CdLa2NiO6 [R-3], R-3 ordering, 50% unlike pairs | optB86b-vdW+U (remark: doubtful: it includes the strain energy of another functional's geometry) | ΔE relative to the R-3 ordered structure (57% unlike pairs): 66.77 meV atom⁻¹